{"compound": "CuCr2O4", "space_group": "I41/amd", "method": "r²SCAN+U", "nearest neighbours (Cu–O) [Å]": 1.97, "nearest neighbours (Cr–O) [Å]": 1.98}
{"compound": "Sc5TaC4", "space_group": "C2/m", "method": "r2SCAN meta-GGA", "nearest neighbours (Sc–C) [Å]": 2.23, "nearest neighbours (Ta–C) [Å]": 2.26}
{"compound": "Sc3OCl7", "space_group": "P3m1", "method": "r²SCAN+rVV10", "nearest neighbours (Sc–O) [Å]": 2.01, "nearest neighbours (Sc–Cl) [Å]": 2.49}
{"compound": "Hf2NbC3", "space_group": "P-3m1", "method": "r2SCAN meta-GGA", "nearest neighbours (Nb–C) [Å]": 2.26, "nearest neighbours (Hf–C) [Å]": 2.30}
{"compound": "ZrSnSe2S2", "space_group": "Pmn21", "method": "r²SCAN+rVV10", "nearest neighbours (Zr–S) [Å]": 2.56, "nearest neighbours (Sn–S) [Å]": 2.64, "nearest neighbours (Sn–Se) [Å]": 2.67}
{"compound": "La3Mg4Zn4", "space_group": "Immm", "method": "r2SCAN meta-GGA", "nearest neighbours (Mg–Zn) [Å]": 2.78, "nearest neighbours (La–Zn) [Å]": 3.18}
{"compound": "Sc2(SeO3)2(SeO4)", "space_group": "P21/c", "method": "r2SCAN meta-GGA", "nearest neighbours (Se–O) [Å]": 1.63, "nearest neighbours (Sc–O) [Å]": 2.04}
{"compound": "BaSr2O3", "space_group": "Immm", "method": "r2SCAN meta-GGA", "nearest neighbours (Sr–O) [Å]": 2.54, "nearest neighbours (Ba–O) [Å]": 2.65}